First-principles data

| Compound | Space group | Case | Method | Remark | Result | measured |
|---|---|---|---|---|---|---|
| Sn3SeTe2 | I4/mmm | uniaxial strain ε = +1% along [001] | PBEsol | - | volume 30 Å³/atom | - |
| Sc2NaInSe4 | P2/m | - | HSE06 | - | calculated bandgap energy 0.6 eV | - |
| SrCa2As2 | P-3m1 | - | r2SCAN | - | ΘD (elastic) 274.6 K | - |
| NiCO5 | P1 | collinear uudd ordering | r2SCAN+rVV10 | - | total magnetic moment per atom 0.0 μB per atom | - |
| Li3GaN2 | Ia-3 | -1% isotropic strain within the (110) plane | HSE06 | - | electron effective mass 0.36 mₑ | - |
| Li2TaBiO6 | R3 | under +4.5% shear between [0001] and [11-20] | HSE06 | - | onset energy of strong light absorption (abs. coeff. 10/μm) 3.543 eV; reflectivity at 589 nm 15.73 %; index of refraction at 589 nm 2.314; optical extinction coefficient at a wavelength of 589 nm 0.000; index of refraction at 193 nm 2.672; optical extinction coefficient at a wavelength of 193 nm 0.534 | - |
| RbAg3S2 | C2/m | - | EV93 | - | electron effective mass 0.29 mₑ | - |
| chalcopyrite CuAlTe2 | - | - | PET-OMAD-S (machine-learned potential) | - | volume 27 Å³/atom | - |
| In2O3 | C2/m | under 5 GPa pressure | r2SCAN | - | calculated Eg^dir 1.454 eV | In2O3 (Ia-3) at ambient pressure: band gap 2.7 eV |
| ScTi2VO6 | R3 | 62% unlike-species pairs, R3 ordering | PBEsol | doubtful | formation enthalpy -3.0 eV atom⁻¹ | - |
| GeBiSbSe4 | - | two-dimensional structure | HSE06 | doubtful | electron affinity (EA) 5.7 eV | - |
| MoWO6 | P4mm | - | PET-MAD-S 1.6 (machine-learned potential) | - | volume 14 Å³/atom | - |